First-principles data

When a single Mn adatom on monolayer WS2 (unreacted with the surface) is calculated with PBEsol (remark: the same calculation in r2SCAN+rVV10 missed its lab check), the −E_ads, relative to the free atom (positive for stable adsorption) is 1.24 eV.

We ran r²SCAN+rVV10 on a single Zn adatom on the Al(111) surface (not reacted with the substrate) (remark: this method missed its lab check) and found that its −E_ads, relative to the free atom (positive for stable adsorption) is 0.95 eV.

When a single Pt adatom on β-Si3N4(10-10) with 4.5 NH2 and 4.5 NH per nm² (not reacted with the substrate) is calculated with HSE06+D3(BJ)//r²SCAN+rVV10 (remark: the same calculation in r2SCAN+rVV10 missed its lab check; an atom lies within the surface), the −E_ads, relative to the free atom (positive for stable adsorption) is 2.69 eV.

We ran PBEsol on an isolated In adatom on clean β-Mo₂N(001) (not reacted with the substrate) (remark: the same calculation in r2SCAN+rVV10 missed its lab check) and found that its −E_ads, relative to the free atom (positive for stable adsorption) is 3.21 eV.

We ran PBEsol on a single Cu_ad on bare, dimerized Ge(100) (buckled, p(2×2)) (not reacted with the substrate) (remark: the same calculation in r2SCAN+rVV10 missed its lab check; an atom lies within the surface) and found that its −E_ads, relative to the free atom (positive for stable adsorption) is 3.59 eV.

When a Fe monomer on bare AlN(10-10) (not reacted with the substrate) is calculated with rev-vdW-DF2 (remark: the same calculation in r2SCAN+rVV10 missed its lab check), the −E_ads, relative to the free atom (positive for stable adsorption) is 2.54 eV.

When a single rhenium adatom on the silicon (100)-(2×1) surface with one hydrogen atom bonded to every dimer atom (reactive adsorption included) is calculated with rev-vdW-DF2 (remark: the same calculation in r2SCAN+rVV10 missed its lab check; an atom lies within the surface; it reacts with the surface, and a lower structure may well be missing), the −E_ads, relative to the free atom (positive for stable adsorption) is 5.05 eV.